Computed values

At the PBEsol+Gutzwiller level, Co₃ZnN (space group Pm-3m, #221) shows a mass enhancement by the Gutzwiller approximation of 1.32, an electronic heat capacity coefficient γ by the Gutzwiller approximation, per formula unit of 20.4 mJ/(mol K²) and a root-mean-square local moment along one axis by the Gutzwiller approximation, on the most magnetic site of 1.42 μB.

According to PBEsol+Gutzwiller, SmMnCoSiC (space group C2/m, #12) (remark: 4f moments left out) has a mass enhancement by the Gutzwiller approximation of 1.18, an electronic heat capacity coefficient γ by the Gutzwiller approximation, per formula unit of 14.9 mJ/(mol K²) and a root-mean-square local moment along one axis by the Gutzwiller approximation, on the most magnetic site of 1.92 μB.

According to PBEsol+Gutzwiller, YFeI (space group P-3m1) has a mass enhancement by the Gutzwiller approximation of 1.25, an electronic heat capacity coefficient γ by the Gutzwiller approximation, per formula unit of 7.6 mJ/(mol K²) and a root-mean-square local moment along one axis by the Gutzwiller approximation, on the most magnetic site of 1.73 μB.

According to PBEsol+Gutzwiller, Cu₂IO₆ (space group P4₂/mnm, #136) has a mass enhancement by the Gutzwiller approximation of 1.25, an electronic heat capacity coefficient γ by the Gutzwiller approximation, per formula unit of 15.1 mJ/(mol K²) and a root-mean-square local moment along one axis by the Gutzwiller approximation, on the most magnetic site of 0.95 μB.

According to PBEsol+Gutzwiller, CaLa3V4O12 (space group P-42m) has a mass enhancement by the Gutzwiller approximation of 1.21, an electronic heat capacity coefficient γ by the Gutzwiller approximation, per formula unit of 46.6 mJ/(mol K²) and a root-mean-square local moment along one axis by the Gutzwiller approximation, on the most magnetic site of 1.61 μB.

According to PBEsol+Gutzwiller, Cs₂Ti₂Sb₂O (space group C2/m, #12) has a mass enhancement by the Gutzwiller approximation of 1.16, an electronic heat capacity coefficient γ by the Gutzwiller approximation, per formula unit of 19.4 mJ/(mol K²) and a root-mean-square local moment along one axis by the Gutzwiller approximation, on the most magnetic site of 1.47 μB.

According to PBEsol+Gutzwiller, Ti2OF5 (space group I4/mmm) has a mass enhancement by the Gutzwiller approximation of 1.20, an electronic heat capacity coefficient γ by the Gutzwiller approximation, per formula unit of 9.7 mJ/(mol K²) and a root-mean-square local moment along one axis by the Gutzwiller approximation, on the most magnetic site of 1.16 μB.